{"formula": "NbAg₄", "sg": "C2/m, no. 12", "xc": "DFT (PBEsol)", "Nb-site bond length averaged over the 12 nearest neighbours [angstrom]": 2.868}
{"formula": "TiNbPt10", "sg": "C2/m", "xc": "r2SCAN meta-GGA", "Nb-site bond length averaged over the 12 nearest neighbours [angstrom]": 2.769}
{"formula": "NbIr₂", "sg": "C2/m, no. 12", "xc": "r2SCAN meta-GGA", "Nb-site bond length averaged over the 12 nearest neighbours [angstrom]": 2.795}
{"formula": "TiNbNiAl5", "sg": "P2", "xc": "r2SCAN meta-GGA", "Nb-site bond length averaged over the 12 nearest neighbours [angstrom]": 2.779}
{"formula": "Nb₃Ni₂AgAl₁₅", "sg": "Cm, no. 8", "xc": "r2SCAN meta-GGA", "Nb-site bond length averaged over the 12 nearest neighbours [angstrom]": 2.876}